Computed values

## Na2ThCl6 [P42/mnm]
hybrid DFT (HSE06) results
mean atomic volume: 30.1 Å³/atom

## Ra5Nb5O17 [Immm]
DFT (r2SCAN) results
density ρ: 7.67 g cm⁻³
formation energy with respect to competing phases: 23 meV per atom
atomization energy per atom: 6.32 eV atom⁻¹
electronic density of states at the Fermi level N(EF): 0.10 per eV per atom

## InGa2AlO6 [P-1]
r2SCAN+rVV10 results
net magnetic moment μ: 0.00 Bohr magnetons per atom

## BaZn2P2 [I4/mmm]
DFT (r2SCAN) results
shear modulus μ: 33 GPa
Young's modulus E: 84 GPa

## Cd2SnSiP4 [I-4], Ti_Sn
r2SCAN, against HSE06's band edges results
acceptor energy level EA measured from the top of the valence band: 1.37 eV
min(ET − EV, EC − ET) for the deepest defect level: 0.58 eV

## SnGe3O8 [Immm]
r2SCAN (on a learned potential's structures, which DFT didn't relax again where its forces were small, with any size correction from that potential's own relaxations) results
interstitial H migration barrier along the lowest-energy path: 0.651 eV

## Cu2SnSe2S [Cmc21]
hybrid DFT (HSE06) results
calculated Eg: 0.44 eV

## NaNdS2 [R-3m]
r2SCAN+rVV10 results
remark: 4f moments left out
net magnetic moment μ: 0.00 Bohr magnetons per atom

## Hf12TiN7 [R-3], V_N^×
DFT (r2SCAN) results
vacancy-induced change in total magnetic moment: 0.00 μB

## cubic LaAlO3 [Pm-3m]
hybrid DFT (HSE06) results
calculated Eg: 4.86 eV
expt.: LaAlO3 (perovskite, R-3c): band gap 5.6 eV

## PbBi2Po2S2 [R-3m]
r2SCAN+rVV10 results
shear modulus μ: 21 GPa
Young's modulus E: 52 GPa

## LaScSi [I4/mmm]
DFT (PBEsol) results
formation enthalpy: -0.64 eV atom⁻¹